First-principles data

DFT-r2SCAN gives LaYRh₂In₄ (space group Amm2) a V/N of 22.4 Å³ per atom.